Simulation summary

AlFe4Si2V (space group R-3m, no. 166), (10-11) slab, Fe-terminated, with Si, Fe and V beneath, from the bulk band edges / HSE06 / electron affinity: 2.87 eV